rev-vdW-DF2 gives an ordered monolayer of the phosphonic acid C18H39O3P (R-PO(OH)2 → RPO3H* + H*, R = octadecyl, H* on a surface anion) on clean rutile GeO2 (110) surface (4.2 molecules per nm², 3 per cell) (remark: sensitive to the slab's thickness; not every molecule is bonded to the surface; protons moved, so the layer isn't quite the equation's product) a number of gauche bonds in the tails of 0 per cell, a mean number of bonds to the surface of 1.33 per molecule and a mean bond length from the molecule's O to the surface's Ge of 1.97 Å.
rev-vdW-DF2 gives an ordered monolayer of the thiol C8H18S (R-SH → RS* + H*, R = octyl, H* on a surface anion) on bare α-Al2O3(1-102) (2.74 molecules per nm², 2 per cell) a number of gauche bonds in the tails of 0 per cell, a mean number of bonds to the surface of 1 per molecule and a mean bond length from the molecule's S to the surface's Al of 2.30 Å.
rev-vdW-DF2 predicts that an ordered monolayer of the amine C12H27N (R-NH2 → RNH2*, R = dodecyl) on uncovered β-Ga2O3 (010) surface (4.37 molecules per nm², 3 per cell) (remark: includes a rearrangement of the surface) has a number of gauche bonds in the tails of 0 per cell, a mean number of bonds to the surface of 1 per molecule and a mean bond length from the molecule's N to the surface's Ga of 2.03 Å.
rev-vdW-DF2 predicts that an ordered monolayer of the carboxylic acid C12H22O2 (R-COOH → RCOO* + ½ H2, R = undec-10-enyl) on clean rhodium (111) surface (4.6 molecules per nm², 2 per cell) has a number of gauche bonds in the tails of 0 per cell, a mean number of bonds to the surface of 2 per molecule and a mean bond length from the molecule's O to the surface's Rh of 2.08 Å.
rev-vdW-DF2 predicts that an ordered monolayer of the thiol C6H5F9S (R-SH → RS* + ½ H2, R = 1H,1H,2H,2H-perfluorohexyl) on clean aluminum (111) surface (3.63 molecules per nm², 1 per cell) has a number of gauche bonds in the tails of 0 per cell, a mean number of bonds to the surface of 2 per molecule and a mean bond length from the molecule's S to the surface's Al of 2.44 Å.
rev-vdW-DF2 gives an ordered monolayer of the carboxylic acid C9H18O2 (R-COOH → RCOO* + H*, R = octyl, H* on a surface anion) on pristine RuO2(110) (2.55 molecules per nm², 1 per cell) (remark: r2SCAN+rVV10's magnetism here may be an artefact; without spin, though the layer may be magnetic) a number of gauche bonds in the tails of 0 per cell, a mean number of bonds to the surface of 2 per molecule and a mean bond length from the molecule's O to the surface's Ru of 2.09 Å.
rev-vdW-DF2 gives an ordered monolayer of the phosphonic acid C11H25O3P (R-PO(OH)2 → RPO3H* + ½ H2, R = undecyl) on clean gold (111) surface (4.58 molecules per nm², 1 per cell) (remark: without the herringbone reconstruction) a number of gauche bonds in the tails of 0 per cell, a mean number of bonds to the surface of 2 per molecule and a mean bond length from the molecule's O to the surface's Au of 2.27 Å.
rev-vdW-DF2 gives an ordered monolayer of the phosphonic acid C11H26NO3P (R-PO(OH)2 → RPO3H* + ½ H2, R = 11-aminoundecyl) on clean tantalum (110) surface (5.21 molecules per nm², 2 per cell) a number of gauche bonds in the tails of 0 per cell, a mean number of bonds to the surface of 3 per molecule and a mean bond length from the molecule's O to the surface's Ta of 2.27 Å.
rev-vdW-DF2 predicts that an ordered monolayer of the carboxylic acid C12H25NO2 (R-COOH → RCOO* + ½ H2, R = 11-aminoundecyl) on clean silver (111) surface (4.63 molecules per nm², 1 per cell) has a number of gauche bonds in the tails of 0 per cell, a mean number of bonds to the surface of 3 per molecule and a mean bond length from the molecule's O to the surface's Ag of 2.34 Å.
rev-vdW-DF2 gives an ordered monolayer of the carboxylic acid C9H18O2 (R-COOH → RCOO* + H*, R = octyl, H* on a surface anion) on clean rutile TiO2 (110) surface (5.23 molecules per nm², 2 per cell) (remark: sensitive to the slab's thickness; not every molecule is bonded to the surface; protons moved, so the layer isn't quite the equation's product) a number of gauche bonds in the tails of 0 per cell, a mean number of bonds to the surface of 1 per molecule and a mean bond length from the molecule's O to the surface's Ti of 2.06 Å.
rev-vdW-DF2 gives an ordered monolayer of the thiol C12H26S (R-SH → RS* + H*, R = dodecyl, H* on a surface anion) on bare MgO(100) (3.25 molecules per nm², 2 per cell) (remark: protons moved, so the layer isn't quite the equation's product) a number of gauche bonds in the tails of 0 per cell, a mean number of bonds to the surface of 1.5 per molecule and a mean bond length from the molecule's S to the surface's Mg of 2.83 Å.